{"formula": "W₃Ag", "sg": "No. 10", "xc": "PBEsol", "density of states within about 0.4 eV of the Fermi level [states/eV per atom]": 0.637}
{"formula": "CoNi₄Al₃Si₂", "sg": "No. 38", "xc": "MACE-MPA-0 (machine-learned potential)", "formation energy [eV/atom]": -0.55}